According to G₀W₀@r²SCAN, rock-salt CsF in Fm-3m has a least direct gap by G0W0 from r2SCAN of 9.45 eV and an excess of the least direct gap over the band gap by G0W0 from r2SCAN of 0.39 eV.
According to r²SCAN, Li3Cu in Fm-3m has a volume of 15.1 Å³/atom.
At the r²SCAN+rVV10 level, NaAlSe$_{2}$ in I4/mcm shows a static permittivity of 11.5.
At the r²SCAN level, CeCoIrSi$_{2}$ in I-4m2 shows a net moment of 0.01 μB/atom.
At the HSE level, RbCa$_{2}$Sb$_{3}$O$_{10}$ in P4/mmm shows a calculated band gap of 1.72 eV.
According to GGA-PBEsol, CaMgAu in I4/mmm has a density of 6.18 g/cm³ and a states at Fermi level of 0.52 per eV per atom.
At the r²SCAN+rVV10 level, chalcopyrite ZnSiAs$_{2}$ in I-42d shows a hole mass in the heaviest direction of 0.39 mₑ, a holes' distance to the next band at their edge of 0.13 eV, an electrons' least distance to the next band, among the states near their edge of 0.16 eV, a holes' least distance to the next band, among the states near their edge of 0.06 eV and a mean mass of the heavier carrier of 0.35 mₑ.
According to r²SCAN, Sb$_{2}$Se$_{2}$S in R-3m has an electronic permittivity of 17.54, a lowest optical vibration at Γ of 45 cm⁻¹, a highest vibration at Γ, with the longitudinal shift of 244 cm⁻¹ and a mean frequency of the polar vibrations of 70 cm⁻¹.
According to G₀W₀@r²SCAN (with r²SCAN's spin-orbit coupling added), K$_{2}$TiTeO$_{6}$ in Fm-3m has a calculated least direct gap by G0W0 with spin-orbit coupling of 3.50 eV and a calculated excess of the least direct gap over the band gap by G0W0 with spin-orbit coupling of 0.05 eV.
According to HSE, LiMgGaTeO6 in R3 has a calculated least direct gap of 4.37 eV and a density of 5.38 g/cm³.
According to r²SCAN, Reuss's bound at 300 K, LuNiCd5 in Cmcm has a Reuss bulk modulus at 300 K by r2SCAN of 66.1 GPa.
At the r²SCAN+rVV10 level, PbHSCl in C2/m shows a calculated band gap of 2.54 eV.
According to r²SCAN, NbVO$_{5}$ in P4/n has a net moment of 0.00 μB/atom.
At the r²SCAN, of the electrons alone, at long wavelengths level, Pb$_{2}$ThGe$_{2}$O$_{8}$ in R-3m shows a birefringence of 0.086 and a refractive index of 2.200.
At the r²SCAN level, YPo in Fm-3m shows an energy of formation of -1.12 eV/atom.
According to r²SCAN, TaTc in Pm-3m has a phonon-limited resistivity at 300 K of 3.8 μΩ cm.
At the r²SCAN level, Ir3Be5Si in I4mm shows an energy of formation of -0.55 eV/atom.
At the r²SCAN+rVV10, for the best-conducting or the mean polarisation level, SrZrP$_{2}$ in R-3m (remark: above a zero of ε1 at 0.46 eV that is too damped to count) shows an energy of the lowest plasmon for the best-conducting or the mean polarisation of 16.00 eV.
According to r²SCAN+rVV10, Hg$_{3}$In$_{2}$Te$_{5}$Br$_{2}$ in Amm2 has a net moment of 0.00 μB/atom.
According to phonons alone in PBEsol, at 300 K, IrCuGaAl in Cmme has a mean free path of electrons at 300 K of 42.8 nm.
At the HSE level, kesterite Ag2ZnGeS4 in I-4, No. 82 shows a calculated band gap of 2.16 eV. As measured, Ag2ZnGeS4 (phase not stated) has a band gap of 2.5 eV (powder).
At the r²SCAN level, AuGaAl in F-43m shows an energy of formation of -0.35 eV/atom.
According to GGA-PBEsol, AcRuH$_{3}$ in Pm-3m has a logarithmic mean energy of the phonons that couple of 20.1 meV, a London penetration depth without defects of 43 nm, a coherence length without defects of 217 nm, a spread of the superconducting gap over the Fermi surface of 57 % and a product of λ and the phonons' mean square energy of 1835 meV².
According to rev-vdW-DF2, CaSbS$_{2}$I in C2/m has a net moment of 0.00 μB/atom.
According to r²SCAN+D3, for the best-conducting or the mean polarisation, BaRhN in P4/mmm (wavelength: 633, thickness: 10) has an energy of the lowest plasmon for the best-conducting or the mean polarisation of 10.77 eV and a photon energy at which transitions between bands give an ε2 of 1 for the best-conducting or the mean polarisation of 1.17 eV.
According to r²SCAN, RhIrAl$_{2}$ in P4/mmm has a resistivity at 300 K of a square wire 8 nm wide in r2SCAN of 38.1 μΩ cm.
According to HSE06+D3, NaScSe$_{2}$ in R-3m has an energy of formation of -1.87 eV/atom.
According to DD-r²SCANH with spin-orbit coupling, Sb$_{3}$AsO$_{2}$S$_{4}$ in P1 has a calculated band gap of 1.97 eV.
At the r²SCAN+rVV10 level, ScFe$_{2}$P in Fm-3m shows a density of 6.78 g/cm³, an energy above competing phases of 609 meV/atom and a cohesive energy of 4.65 eV/atom.
At the r²SCAN+rVV10 level, BaCuP in I4$_{1}$md shows a net moment of 0.00 μB/atom.
According to r²SCAN+rVV10, rhombohedral LiSmSe2 in R-3m has a volume of 23.9 Å³/atom.
At the PBEsol, quasi-harmonic to first order level, Th$_{2}$CO in R-3m shows a mean linear thermal expansion at 300 K by PBEsol of 7.1 10⁻⁶/K, a mean linear thermal expansion from 300 to 1000 K by PBEsol of 7.8 10⁻⁶/K, a mean Grüneisen parameter at 300 K by PBEsol of 1.62 and a thermal pressure coefficient at 300 K by PBEsol of 3.49 MPa/K.